Computed values

rhombohedral HoOF(10$\bar{1}$1), terminated by F over Ho, from the bulk band edges; r²SCAN (remark: 4f levels left out); electron affinity χ 1.91 eV
MnAlCrO4 in Imma, (001) surface, ending in half a plane of Mn over 2 O and 2 Cr, from the bulk band edges; r2SCAN+U; electron affinity χ 1.94 eV